First-principles data

MgSc2SiS6 (R-3); SevenNet-0 (machine-learned potential); elastic constant C44: 26.93 GPa; Poisson's ratio (Hill average): 0.300; longitudinal speed of sound in a polycrystal: 5.845 km/s; transverse speed of sound in a polycrystal: 3.121 km/s; elastic Debye temperature: 383.4 K